## wurtzite GaN (No. 186), Ca_Ga defect, charge 0, spin 1/2, about Cs symmetry, nucleus: Ga with 4 N at 1.94 to 1.96 Å, 3.4 Å from the atom with the most spin, mean of 2 alike
r²SCAN on HSE06 geometries results
remark: the sign means little, as η is near 1
⁶⁹Ga quadrupolar coupling constant CQ: -4.84 MHz

## β-Ga2O3 (No. 12), Au_Ga defect, charge +1, spin 1/2, on the Ga site with 6 O at a mean 2.00 Å, about C1 symmetry, nucleus: Ga with 4 O at 1.83 to 1.85 Å, 3.42 Å from the atom with the most spin
DFT-HSE06 results
⁶⁹Ga quadrupolar coupling constant CQ: 12.2 MHz
η: 0.65
∫(ρ↑ − ρ↓) dV over the atom's Voronoi cell: 0.002 electrons
l = 0 projected spin population in the atom's PAW sphere: -0.001 electrons
integrated d spin density inside the atomic PAW sphere: 0.003 electrons